Computed values

transition-state theory on optB88-vdW//r²SCAN+rVV10 predicts that the reaction O-H* + Hf(NMe2)4 → O-Hf(NMe2)3* + HNMe2 (Hf(NMe2)4 = tetrakis(dimethylamido)hafnium) at a full inhibitor layer of trimethoxy(propyl)silane (bound by Si(nPr)(OMe)3 + H* → SiC5H13O2* + CH4O; 1.8 per nm²) on TiN(111), with a full layer of O in the places of the next N, and H on one O in three (1.62 nm² cell, gas at 10 Pa) (remark: not checked against measurements; an unconfirmed saddle; with estimated vibrations) has a kB T² d ln k/dT for the reaction from the adsorbed state at 250 °C of 2.61 eV, a log10 k_fwd (k_fwd in s⁻¹, adsorbed reactant) at 250 °C of -15.2 and a lg of the reactive collision probability at the surface at 250 °C of -23.6. transition-state theory on r²SCAN+rVV10 gives the reaction [C2H3O2]* + MoOF4 → F* + [C2H3O2]MoOF3 at a full inhibitor layer of acetic acid (bound by AcOH + OH* → C2H3O2* + H2O; 3.4 per nm²), less one molecule per cell, on amorphous SiO2 with 4.1 OH per nm² (1.45 nm² cell, gas at 10 Pa) (remark: not checked against measurements; from a constrained structure, not a true saddle; one patch of a glass that a learned potential made; the slab has a lower form; with estimated vibrations) a kB T² d ln k/dT for the reaction from the adsorbed state at 400 °C of 0.61 eV, a log10(A / s⁻¹) for the reaction from the adsorbed state at 400 °C of 13.2, a log10 k_fwd (k_fwd in s⁻¹, adsorbed reactant) at 400 °C of 8.7, a log10 kr (reverse reaction, kr in s⁻¹) at 400 °C of 8.3 and a lg of the reactive collision probability at the surface at 400 °C of -1.1. transition-state theory on ωB97M-V//r²SCAN+rVV10 gives the reaction Ru(tmm)(CO)3 → Ru(tmm)(CO)2* + CO (Ru(tmm)(CO)3 = tricarbonyl(trimethylenemethane)ruthenium) on amorphous Si3N4 with 4.3 × 10¹⁴ F/cm² and 4.3 × 10¹⁴ NH/cm² (1.16 nm² cell, gas at 10 Pa) (remark: r2SCAN+rVV10 missed its lab check on sticking probabilities; its edge-sharing tetrahedra may be unusually reactive; one patch of a glass that a learned potential made; the slab has a lower form; with estimated vibrations) a kB T² d ln k/dT for the reaction from the adsorbed state at 250 °C of 2.08 eV, a log10 k_fwd (k_fwd in s⁻¹, adsorbed reactant) at 250 °C of -6.8, a log10 kr (reverse reaction, kr in s⁻¹) at 250 °C of 2.0 and a lg of the reactive collision probability at the surface at 250 °C of -17.9. transition-state theory on optB88-vdW//r²SCAN+rVV10 predicts that the reaction MoCl5 → MoCl4* + Cl* on bare (0001) face of ruthenium (1.01 nm² cell, gas at 10 Pa) (remark: r2SCAN+rVV10 missed its lab check on sticking probabilities) has a kB T² d ln k/dT for the reaction from the adsorbed state at 250 °C of 0.14 eV, a log10 k_fwd (k_fwd in s⁻¹, adsorbed reactant) at 250 °C of 11.4, a log10 kr (reverse reaction, kr in s⁻¹) at 250 °C of 4.9 and a lg of the reactive collision probability at the surface at 250 °C of 0.0. transition-state theory on optB88-vdW//r²SCAN+rVV10 predicts that the reaction SiMe3(NMe2) → SiMe3* + NMe2* (SiMe3(NMe2) = (dimethylamino)trimethylsilane) on wurtzite-phase ZnO(0001) hydroxylated to a coverage of 5.6 bridge-bonded OH per nm² (1.08 nm² cell, gas at 10 Pa) (remark: r2SCAN+rVV10 missed its lab check on sticking probabilities; includes a rearrangement of the surface; the polar slab has an unscreened field; the saddle may be that of another motion) has a kB T² d ln k/dT for the reaction from the adsorbed state at 250 °C of 0.51 eV, a log10 k_fwd (k_fwd in s⁻¹, adsorbed reactant) at 250 °C of 6.8 and a log10 of the gross forward rate per site in s⁻¹ at 250 °C, not corrected for the reverse reaction of -0.4. transition-state theory on rev-vdW-DF2//r²SCAN+rVV10 gives the reaction Ru(EtCp)2 → Ru(EtCp)* + EtCp* (Ru(EtCp)2 = bis(ethylcyclopentadienyl)ruthenium) on unpassivated a-Al2O3 slab without adsorbates (1.11 nm² cell, gas at 10 Pa) (remark: this method missed its lab check on sticking probabilities; includes a rearrangement of the surface; one patch of a glass that a learned potential made; the saddle covers only part of the step) a kB T² d ln k/dT for the reaction from the adsorbed state at 250 °C of 2.21 eV, a log10 k_fwd (k_fwd in s⁻¹, adsorbed reactant) at 250 °C of -7.4 and a log10 of the gross forward rate per site in s⁻¹ at 250 °C, not corrected for the reverse reaction of -8.1. transition-state theory on rev-vdW-DF2//r²SCAN+rVV10 predicts that the reaction O-H* + Ru(EtCp)2 → O-Ru(EtCp)* + EtCpH (Ru(EtCp)2 = bis(ethylcyclopentadienyl)ruthenium) on a-TiO2 with a surface OH coverage of 4.1 per nm² (1.46 nm² cell, gas at 10 Pa) (remark: this method missed its lab check on sticking probabilities; one patch of a glass that a learned potential made) has a kB T² d ln k/dT for the reaction from the adsorbed state at 250 °C of 1.53 eV, a log10 k_fwd (k_fwd in s⁻¹, adsorbed reactant) at 250 °C of -2.7, a log10 kr (reverse reaction, kr in s⁻¹) at 250 °C of 7.1 and a lg of the reactive collision probability at the surface at 250 °C of -11.6. transition-state theory on optB88-vdW//r²SCAN+rVV10 predicts that the reaction O-H* + Hf(NMe2)4 → O-Hf(NMe2)3* + HNMe2 (Hf(NMe2)4 = tetrakis(dimethylamido)hafnium) at a full inhibitor layer of ethanol (bound by EtOH + OH* → C2H5O* + H2O; 5.9 per nm²), less one molecule per cell, on a-HfO2 with a surface OH coverage of 6.7 per nm² (1.19 nm² cell, gas at 10 Pa) (remark: not checked against measurements; an unconfirmed saddle; one patch of a glass that a learned potential made; with estimated vibrations) has a kB T² d ln k/dT for the reaction from the adsorbed state at 250 °C of 1.02 eV, a log10 k_fwd (k_fwd in s⁻¹, adsorbed reactant) at 250 °C of 0.1, a log10 kr (reverse reaction, kr in s⁻¹) at 250 °C of 13.0 and a lg of the reactive collision probability at the surface at 250 °C of -9.5.